Simulation summary

We ran rev-vdW-DF2 on the band of the C-C stretch of CH2 bonded to C and two Mo (mixed with the wag of CH2 bonded to C and two Mo; one mode per cell) at the reacting site after the step Et* → CH2=CH2* + H* (earlier: Et is adsorbed alone) on bare molybdenum (110) substrate (slab model with a cell area of 1.1 nm²) (remark: the product may have lower forms) and found that its mean length of the stretching bonds is 1.502 Å.

We ran HSE06 on an N vacancy with added F near the interface of Si3N4 on the polar faces of Al0.25Ga0.75N (1.2 Å inside a-Si3N4, from interface 1, the metal face (0001) of Al0.25Ga0.75N against Si3N4) (remark: one site in one model; not checked against measurements) and found that its passivation reaction energy (negative if exothermic) exchanging atoms with F2 molecules (Fermi level at mid-gap of Al0.25Ga0.75N) is -4.63 eV and its passivation reaction energy (negative if exothermic) from HF, releasing 1/2 H2 (Fermi level at mid-gap of Al0.25Ga0.75N) is -1.72 eV.

We ran optB86b-vdW on r2SCAN geometries on Ir migration by the vacancy mechanism in NiSi (Pnma) (on Ni's site, paired with a vacancy of Ni, axes b < a < c) (remark: the same calculation in r2SCAN missed its lab check) and found that its activation energy of diffusion at a fixed vacancy concentration is 2.69 eV.

We ran r2SCAN on polar orthorhombic (Pca21) ZrO2 with Y on 6.25% of the cation sites and Cl on 3.12% of the anion sites (stress-free, one quasi-random Zr30Y2O62Cl2 cell, uniform polarization reversal with the polar and spacer layers swapping roles) (remark: the same calculation in r2SCAN+rVV10 missed its lab check; another path to the same state is lower; real films switch at far lower fields) and found that its intrinsic coercive field from the path's steepest slope (forward) is 8.7 MV/cm and its intrinsic coercive field from the path's steepest slope (backward) is 3.7 MV/cm.

When a Zn atom (bonded to 4 O at 1.89 to 2.01 Å) in melt-quenched amorphous InGaZnO4 (quench rate 3 K/ps) (quenched sample no. 6, free of defects) is calculated with LAK on r2SCAN geometries (remark: such values missed their lab check; a learned potential made the glass; the sign means little, as η is near 1), the quadrupole coupling C_Q of ⁶⁷Zn is 17.3 MHz.

We ran r2SCAN on a zinc-for-yttrium substitution (Zn_Y) in cubic Y2O3 (Y site, CN = 6 (O), d_avg = 2.28 Å, M = 1 μB (q = -2), 0 μB (q = -3)) (remark: it has rearranged away from the named sites; one charge is never the lowest (negative U); such values missed their lab check) and found that its relaxation energy (charge -2, from the geometry of charge -3) is 1.42 eV, its Huang Rhys factor (charge -2, from the geometry of charge -3) is 37, its effective phonon energy (charge -2, along the -2/-3 configuration coordinate) is 34 meV, its relaxation energy (charge -3, from the geometry of charge -2) is 1.17 eV, its Huang Rhys factor (charge -3, from the geometry of charge -2) is 37 and its effective phonon energy (charge -3, along the -2/-3 configuration coordinate) is 27 meV.

We ran r2SCAN on a Zn atom (bonded to 4 O; 2.36 Å from the defect) at interstitial H (charge -1; as a hydroxyl; nearest metals Ga at 2.3 Å, Zn at 2.4 Å, In at 2.9 Å, Zn at 3.1 Å and In at 3.3 Å) in amorphous multicomponent oxide with In, Ga and Zn cations in a mole ratio of 2:1:2 (remark: not checked against measurements; a learned potential made the glass; the structure isn't a minimum in HSE06; metals trap two of the electrons, and in HSE06 such forms are almost never as stable as charge +1; includes a lasting rearrangement of the glass; without the cell's charged background, about 0.2 eV higher per unit of positive charge; with the core hole its sign may differ) and found that its initial-state Zn 1s binding-energy shift (relative to its element's mean in the defect-free film) is -0.05 eV and its initial-state Zn 1s binding-energy shift (relative to the same atom without the defect) is 0.12 eV.

We ran r2SCAN-D4//ωB97X-D3(BJ) on the polar dissociation of an isolated ZrCl3(NiPr2) molecule by electron impact to isomerized ZrCl2(NiPr2)⁺ and Cl⁻ (remark: not checked against measurements) and found that its thermochemical threshold energy at 0 K is 7.78 eV.

We ran HSE06 on a defect pair of a substitutional antimony impurity and a substitutional gold impurity (Sb_Si–Au_Si) in diamond cubic Si (charge -1, spin 1/2, about Cs symmetry, nucleus: Si with 4 Si at 2.36 to 2.37 Å, 5.89 Å from the atom with the most spin, mean of 2 alike) and found that its net spin on the atom (in its Voronoi cell) is 0.035 electrons, its net s spin on the atom (in its PAW sphere) is 0.004 electrons, its net p spin on the atom (in its PAW sphere) is 0.013 electrons and its net d spin on the atom (in its PAW sphere) is 0.001 electrons.

When an O atom (neighbours In at 2.11 Å (which has 5 O), In at 2.25 Å (6 O), In at 2.30 Å (5 O), In at 2.34 Å (6 O); 2.25 Å from the defect) at an O vacancy (charge +2; the missing O was bonded to 4 In; nearest metals In at 2.3 Å, In at 2.7 Å, In at 2.7 Å, In at 2.8 Å and In at 3.4 Å) in amorphous ternary oxide containing indium and zinc in a mole ratio of 5 to 1 is calculated with r2SCAN (remark: such values missed their lab check; a learned potential made the glass; the sign means little, as η is near 1), the quadrupole coupling C_Q of ¹⁷O is 2.54 MHz and the field-gradient asymmetry η is 0.90.

We ran BEEF-vdW on rev-vdW-DF2 geometries on an ordered monolayer of the phosphonic acid C4H11O3P (R-PO(OH)2 → RPO3* + H2, R = butyl) on adsorbate-free Au(111) surface (3.43 molecules per square nanometre, with 1 in the computational cell) (remark: not checked against measurements; without the herringbone reconstruction) and found that its reaction energy per molecule (from the uncoated surface and the gas, negative if favourable) is 1.54 eV and its work function of the uncoated surface is 5.35 eV.

When a slab of Pca2_1 Hf0.5Zr0.5O2(111) in contact on both sides with the (111) surface of short-circuited rhodium electrodes (6 cation planes thick, ordered alloy, fcc Rh strained to fit the film, abrupt single-domain model, polarization counted from cubic fluorite, with 1/2 O added for each outermost cation at its top interface, at the bottom electrode) is calculated with r2SCAN+rVV10 (remark: this method missed its lab check; includes any change in the interface's bonding), the change in the electron barrier on polarization switching (pointing away from the electrode minus toward it) is -0.02 eV and the effective screening length is -0.003 Å.